First-principles data

Crystal & Symmetry & Theory & Remark & ΔE_mix vs. R-3m CsCrTe2 and R-3m KCrTe2 [meV atom⁻¹] \\
\hline
Cr3KCs2Te6 & C2/m & B3LYP & doubtful: it includes the strain energy of another functional's geometry & 8.574 \\